First-principles data

monoclinic NdTb3S6 in P21/m
functional: r²SCAN
mean electron effective mass: 0.74 m_e